| Compound | System | Theory | Remark | Result |
|---|---|---|---|---|
| HF attack on a Si(OSiH3)(OH)2-OSiH3 cluster representing SiO2 with Si–O bond rupture in aqueous medium | 1 M etchant, 3 more waters treated explicitly, associative channel | ωB97M-V/SMD//B3LYP-D4 | this method missed its lab check; the change with temperature is unreliable | Gibbs free energy barrier at 80 °C (largest rise from the reactants or any preceding minimum) 66.4 kJ mol⁻¹; log10 of the reaction rate per bond in 1/s from the Eyring equation at 80 °C with 1 M etchant 3.0 |
| aqueous oxidation of the Ge-Ge bond of Ge(GeH3)(SiH3)(OH)-GeH3 (a cluster model of SiGe) by HO2⁻ | one-step oxidation, [etchant] = 1 M, 3 extra explicit H2O | ωB97M-V/SMD//B3LYP-D4 | this method missed its lab check; the change with temperature is unreliable; ωB97M-V's barriers for Ge and SiGe are far above those from measured etch rates | Gibbs free energy barrier at 80 °C (largest rise from the reactants or any preceding minimum) 92.4 kJ mol⁻¹; log10 of the reaction rate per bond in 1/s from the Eyring equation at 80 °C with 1 M etchant -0.8 |
| aqueous cleavage of the Si-O bond of Si(CH(CH3)2)(OH)2-OSiH3 (a cluster model of a low-k film or a silane's monolayer) by F⁻ | 1 M etchant, 3 more waters treated explicitly, associative channel | ωB97M-V/SMD//B3LYP-D4 | this method missed its lab check; the change with temperature is unreliable | Gibbs free energy barrier at 80 °C (largest rise from the reactants or any preceding minimum) 83.2 kJ mol⁻¹; log10 of the reaction rate per bond in 1/s from the Eyring equation at 80 °C with 1 M etchant 0.6 |
| the aqueous cleavage of the Ge-N bond of Ge(OH)3-NHGeH3 (a cluster model of germanium oxynitride) by HF2⁻ | 3 further explicit waters, etchant at 1 mol/L, associative path | ωB97M-V/SMD//B3LYP-D4 | this method missed its lab check; the change with temperature is unreliable | Gibbs free energy barrier at 80 °C (largest rise from the reactants or any preceding minimum) 34.9 kJ mol⁻¹; log10 of the reaction rate per bond in 1/s from the Eyring equation at 80 °C with 1 M etchant 7.7 |
| the aqueous cleavage of the Si-O bond of Si(OH)3-OSn(OH)3 (a cluster model of a silicate of Sn) by H3PO4 | 3 further explicit waters, etchant at 1 mol/L, associative path | ωB97M-V/SMD//B3LYP-D4 | this method missed its lab check; the change with temperature is unreliable; the metal has fewer neighbors than in many solids, so may react far more easily than its film; the metal may hold too few waters; forms with a further bridge, which can be much lower, were left out | Gibbs free energy barrier at 80 °C (largest rise from the reactants or any preceding minimum) 52.9 kJ mol⁻¹; log10 of the reaction rate per bond in 1/s from the Eyring equation at 80 °C with 1 M etchant 5.0; Gibbs free energy barrier at 160 °C (largest rise from the reactants or any preceding minimum) 54.6 kJ mol⁻¹; log10 of the reaction rate per bond in 1/s from the Eyring equation at 160 °C with 1 M etchant 6.4 |
| H3O⁺-mediated Ga–P bond hydrolysis in Ga(OH)2(H2O)–PH2 (GaP cluster model) in aqueous solution | 1 further explicit water, etchant at 1 mol/L, hydrolysis | ωB97M-V/SMD//B3LYP-D4 | this method missed its lab check; the change with temperature is unreliable; the metal has fewer neighbors than in many solids, so may react far more easily than its film; the metal may hold too few waters; with so few waters the separated reactants lie too high, so the etchant seems too reactive; ωB97M-V's barriers on metals are below measured ones | Gibbs free energy barrier at 80 °C (largest rise from the reactants or any preceding minimum) 65.9 kJ mol⁻¹; log10 of the reaction rate per bond in 1/s from the Eyring equation at 80 °C with 1 M etchant 3.1; Gibbs free energy barrier at 160 °C (largest rise from the reactants or any preceding minimum) 65.0 kJ mol⁻¹; log10 of the reaction rate per bond in 1/s from the Eyring equation at 160 °C with 1 M etchant 5.1 |
| Si–O bond hydrolysis of the low-k SiCOH model cluster Si(OSiH3)(CH3)2-OSiH3 in liquid water | +3 explicit H2O, pure H2O, associative | ωB97M-V/SMD//B3LYP-D4 | this method missed its lab check; the change with temperature is unreliable | Gibbs free energy barrier at 80 °C (largest rise from the reactants or any preceding minimum) 139.7 kJ mol⁻¹; decadic logarithm of the Eyring–Polanyi rate per bond in s⁻¹ at 80 °C in neat water -7.8; Gibbs free energy barrier at 160 °C (largest rise from the reactants or any preceding minimum) 154.8 kJ mol⁻¹; decadic logarithm of the Eyring–Polanyi rate per bond in s⁻¹ at 160 °C in neat water -5.7 |
| Si–O bond-breaking reaction of Si(OH)2F-OSi(OH)3 (SiO2 cluster model) in water with NH2OH as the O-nucleophile | 1 M etchant, 3 more waters treated explicitly, associative channel | ωB97M-V/SMD//B3LYP-D4 | this method missed its lab check; the change with temperature is unreliable | Gibbs free energy barrier at 80 °C (largest rise from the reactants or any preceding minimum) 82.4 kJ mol⁻¹; log10 of the reaction rate per bond in 1/s from the Eyring equation at 80 °C with 1 M etchant 0.7 |
| Si–N hydrolysis (cluster: Si(OH)3-N(CH3)2, model for: SiCN, reagent and solvent: water) | +3 explicit H2O, pure H2O, associative | ωB97M-V/SMD//B3LYP-D4 | this method missed its lab check; the change with temperature is unreliable; ωB97M-V's Si-N barriers are far below those from measured etch rates | Gibbs free energy barrier at 80 °C (largest rise from the reactants or any preceding minimum) 59.5 kJ mol⁻¹; decadic logarithm of the Eyring–Polanyi rate per bond in s⁻¹ at 80 °C in neat water 4.1; Gibbs free energy barrier at 160 °C (largest rise from the reactants or any preceding minimum) 75.0 kJ mol⁻¹; decadic logarithm of the Eyring–Polanyi rate per bond in s⁻¹ at 160 °C in neat water 3.9 |
| aqueous cleavage of the Hf-O bond of Hf(OH)3-OAl(OH)2(H2O) (a cluster model of doped or mixed HfO2) by OH⁻ | hydrolytic pathway, 1 M etchant, 3 added explicit waters | ωB97M-V/SMD//B3LYP-D4 | this method missed its lab check; the change with temperature is unreliable; the metal has fewer neighbors than in many solids, so may react far more easily than its film; the metal may hold too few waters; ωB97M-V's barriers on metals are below measured ones; forms with a further bridge, which can be much lower, were left out | Gibbs free energy barrier at 80 °C (largest rise from the reactants or any preceding minimum) 47.6 kJ mol⁻¹; log10 of the reaction rate per bond in 1/s from the Eyring equation at 80 °C with 1 M etchant 5.8 |
| the aqueous cleavage of the Hf-N bond of Hf(NH2)3-NHHf(NH2)3 (a cluster model of a nitrogen-rich nitride of Hf) by F⁻ | 3 further explicit waters, etchant at 1 mol/L, a path on which the metal first binds the new group | ωB97M-V/SMD//B3LYP-D4 | this method missed its lab check; the change with temperature is unreliable; the metal has fewer neighbors than in many solids, so may react far more easily than its film; the metal may hold too few waters; ωB97M-V's barriers on metals are below measured ones; forms with a further bridge, which can be much lower, were left out | Gibbs free energy barrier at 80 °C (largest rise from the reactants or any preceding minimum) 34.7 kJ mol⁻¹; log10 of the reaction rate per bond in 1/s from the Eyring equation at 80 °C with 1 M etchant 7.7 |
| water attack that cleaves the Nb–N bond of the oxidized niobium nitride surface model NbO(OH)2-NHNbO(OH)2 in an aqueous medium | hydrolytic cleavage in neat water with 3 additional explicit waters | ωB97M-V/SMD//B3LYP-D4 | this method missed its lab check; the change with temperature is unreliable; the metal has fewer neighbors than in many solids, so may react far more easily than its film; the metal may hold too few waters; ωB97M-V's barriers on metals are below measured ones; forms with a further bridge, which can be much lower, were left out | Gibbs free energy barrier at 80 °C (largest rise from the reactants or any preceding minimum) 23.8 kJ mol⁻¹; decadic logarithm of the Eyring–Polanyi rate per bond in s⁻¹ at 80 °C in neat water 9.3; Gibbs free energy barrier at 160 °C (largest rise from the reactants or any preceding minimum) 23.4 kJ mol⁻¹; decadic logarithm of the Eyring–Polanyi rate per bond in s⁻¹ at 160 °C in neat water 10.1 |
| aqueous cleavage of the Si-C bond of Si(OH)3-C≡CH (a cluster model of a low-k film, as made or after a plasma) by HF2⁻ | 1 M etchant, 3 more waters treated explicitly, associative channel | ωB97M-V/SMD//B3LYP-D4 | this method missed its lab check; the change with temperature is unreliable; B3LYP-D4 and ωB97M-V disagree, so the saddle may be misplaced | Gibbs free energy barrier at 80 °C (largest rise from the reactants or any preceding minimum) 65.0 kJ mol⁻¹; log10 of the reaction rate per bond in 1/s from the Eyring equation at 80 °C with 1 M etchant 3.2 |
| the aqueous cleavage of the Si-O bond of Si(OSiH3)2F-OSiH3 (a cluster model of SiO2) by H3PO4 | 3 further explicit waters, etchant at 1 mol/L, associative path | ωB97M-V/SMD//B3LYP-D4 | this method missed its lab check; the change with temperature is unreliable | Gibbs free energy barrier at 80 °C (largest rise from the reactants or any preceding minimum) 69.8 kJ mol⁻¹; log10 of the reaction rate per bond in 1/s from the Eyring equation at 80 °C with 1 M etchant 2.5; Gibbs free energy barrier at 160 °C (largest rise from the reactants or any preceding minimum) 88.4 kJ mol⁻¹; log10 of the reaction rate per bond in 1/s from the Eyring equation at 160 °C with 1 M etchant 2.3 |
| aqueous cleavage of the Si-N bond of Si(OH)-NH at a corner of the cage Si4(NH)6, whose other corners bear H (a cluster model of silicon nitride) by water | +3 explicit H2O, pure H2O, direct, no adduct | ωB97M-V/SMD//B3LYP-D4 | this method missed its lab check; the change with temperature is unreliable; ωB97M-V's Si-N barriers are far below those from measured etch rates | Gibbs free energy barrier at 80 °C (largest rise from the reactants or any preceding minimum) 67.2 kJ mol⁻¹; decadic logarithm of the Eyring–Polanyi rate per bond in s⁻¹ at 80 °C in neat water 2.9; Gibbs free energy barrier at 160 °C (largest rise from the reactants or any preceding minimum) 81.5 kJ mol⁻¹; decadic logarithm of the Eyring–Polanyi rate per bond in s⁻¹ at 160 °C in neat water 3.1 |
| Si-O bond-breaking step for hydrogen silsesquioxane (cluster model SiH(OH)2-OSiH3) reacting with HF in water | 1 M etchant, 3 more waters treated explicitly, associative channel | ωB97M-V/SMD//B3LYP-D4 | this method missed its lab check; the change with temperature is unreliable | Gibbs free energy barrier at 80 °C (largest rise from the reactants or any preceding minimum) 64.1 kJ mol⁻¹; log10 of the reaction rate per bond in 1/s from the Eyring equation at 80 °C with 1 M etchant 3.4 |